{"formula": "TiSi2 (titanium disilicide)", "sg": "Fddd, #70", "case": "V_Si–Br complex, Br next to 5 Ti and 9 Si", "xc": "r²SCAN", "shortest bromine-titanium distance [Å]": 2.55, "shortest bromine-silicon distance [Å]": 2.80, "off-centre distance of bromine from the closest ideal silicon site (vacated) [Å]": 0.04}